Boltzmann equation in r²SCAN+rVV10 predicts that Ba2IrO5 in Pnma (temperature: 300) has an average relative linewidth ⟨Γ/ω⟩ at 300 K from the r2SCAN phonon Boltzmann equation of 2.51 % and a Wigner coherence term as a fraction of the total lattice thermal conductivity at 300 K (r2SCAN, Boltzmann transport) of 13.66 %.